Simulation summary

## diiron arsenide [No. 189]
GGA-PBEsol results
magnetic moment: 1.04 μB per atom

## CoPd [No. 123]
revPBE results
magnetic moment: 1.15 μB per atom
lab value: CoPd (phase not stated): saturation moment per atom 1.16 μB

## CuAu-type NiPt, (110) surface, 7.7 Å film
GGA-PBE results
magnetic moment: 0.51 μB per atom

## rhombohedral bismuth ferrite
HSEsol results
remark: not the ground state
magnetic moment: 1.00 μB per atom
lab value: BiFeO3 (perovskite): saturation moment per atom 0.01 μB (in a saturating field, 5 K, weak ferromagnetism of canted antiferromagnet, epitaxial film, SQUID magnetometry)

## Fe3Pt, film with its surfaces parallel to the (111) planes, about 11 Å thick
revPBE results
magnetic moment: 2.18 μB per atom

## AgFeLiNi3O8 [No. 160]
PBE+U results
magnetic moment: 0.43 μB per atom

## Cl6CrCs2Fe [No. 12]
GGA-PBEsol results
magnetic moment: 0.71 μB per atom

## Ag3Ti [No. 221]
GGA-PBEsol results
magnetic moment: 0.52 μB per atom

## WMoGe2Si2, (100) film, about 8 Å thick (on the ordered crystal's own axes), with V for the outermost Ge
DFT-LDA results
magnetic moment: 0.13 μB per atom

## fcc cobalt, (001) surface, 14.1 Å film
WC results
magnetic moment: 1.69 μB per atom

## lithium manganese phosphate [No. 82], (100) surface, 12.1 Å film
GGA-PBEsol results
magnetic moment: 0.71 μB per atom

## potassium hexachloromolybdate(IV) [No. 225], (111) surface, 16.8 Å film
revPBE results
magnetic moment: 0.22 μB per atom